Calculated properties

Formula & Space group & Case & Theory & Theoretical band gap Eg [eV] & observed \\
\hline
tetragonal Nb8Au & #139 & (110) slab, t_film = 20.5 Å & GGA-PBEsol & 0.00 & - \\
tetragonal TiVZn4 & #123 & - & HSE & 0.00 & - \\
orthorhombic SrPd2Al & #59 & (010) slab, t_film = 13.8 Å & DFT-LDA & 0.00 & - \\
trigonal Zr3RuRh2 & #164 & (10-10) slab, t_film = 8.0 Å & DFT-LDA & 0.00 & - \\
tetragonal Pt4Ni5 & #139 & (100) slab, t_film = 15.6 Å & HSEsol & 0.00 & - \\
hexagonal Fe6Ge2P & #189 & (10-10) slab, t_film = 21.8 Å & r2SCAN+rVV10 & 0.00 & - \\
tetragonal AuSn5P4 & #139 & (100) slab, t_film = 7.8 Å & HSEsol & 0.00 & - \\
cubic RhNi3 & #221 & (111) slab, t_film = 8.2 Å & HSE & 0.00 & - \\
orthorhombic CaMg2Ir & #63 & (110) slab, t_film = 11.7 Å & HSE & 0.00 & - \\
YCo2BGe & I4mm & (100) surface, 5.6 Å film & HSE12 & 0.00 & - \\
tetragonal ordered Mg0.5Hg0.25Zn0.25S & #121 & - & HSE & 2.82 & - \\
cubic indium & #213 & (001) slab, t_film = 4.0 Å & HSE & 0.00 & bulk In (phase not stated): band gap 0 eV (a metal, no gap) \\